According to MACE-MPA-0+D3(BJ) (machine-learned potential), rhombohedral Mg4Zn3O7 (#166) (R-3m site ordering, fraction of unlike pairs = 43%) has an energy relative to the R-3m order with 14% unlike pairs of -2.157 meV/atom.